DFT results

With DFT-LDA, we obtain for CaPtO3 (space group P6322) (remark: doubtful) an electron effective mass m* of 1.75 m0.

Calculations on a 2D sheet of rhombohedral GeAs₂Te₄ (space group R3̄m) (thickness of 2 layers) with r2SCAN+rVV10 yield an electron effective mass m* of 0.05 m0.

Calculations on monoclinic ordered Cd₀.₈Zn₀.₂Se₀.₂Te₀.₈ (space group Cm) with r2SCAN+D4 yield an electron effective mass m* of 0.09 m0.

With rev-vdW-DF2, we obtain for monoclinic BiSbSTeSe (space group Cm) an electron effective mass m* of 0.37 m0.

Calculations on monoclinic Al₆P₅As (space group C2) with r²SCAN yield an electron effective mass m* of 0.31 m0.

Calculations on Mg2SiGeP2As2 (space group C2) with GGA-PBEsol (remark: doubtful: two programs disagree under PBEsol) yield an electron effective mass m* of 0.61 m0.

Calculations on cubic Cs₄ClF₃ (space group Pm3̄m) with GGA-PBEsol yield an electron effective mass m* of 0.42 m0.

Calculations on orthorhombic ordered PbSe₀.₆₂₅S₀.₁₂₅Te₀.₂₅ (space group F222) with vdW-DF-cx (remark: doubtful) yield an electron effective mass m* of 0.13 m0.

Calculations on tetragonal Zr₄Pd₄In₂BiSb (space group I4̄) with r²SCAN (remark: doubtful) yield an electron effective mass m* of 0.56 m0.

With rVV10, we obtain for beta-TeI (space group C2/m) an electron effective mass m* of 0.29 m0.

Calculations on tetragonal ordered CsO₄I₀.₅Br₀.₅ (space group I4̄m2) with r²SCAN yield an electron effective mass m* of 0.78 m0.

Calculations on orthorhombic FrLi₂P (space group Pmmn) with mBEEF yield an electron effective mass m* of 0.26 m0.